Computed values

When Heusler HfPd2Al (#225) is calculated with r2SCAN meta-GGA, the E_f is -0.86 eV/atom.

When WVMo2Se8 (#8) is calculated with MACE-MPA-0 (machine-learned potential) (remark: doubtful: it includes the strain energy of another functional's geometry), the E_f is -0.63 eV/atom.

We ran GGA-PBEsol on Ta4Mo3 (#166) and found that its E_f is -0.17 eV/atom.

We ran r2SCAN meta-GGA on PdPt5NiSn (#47) and found that its E_f is -0.19 eV/atom.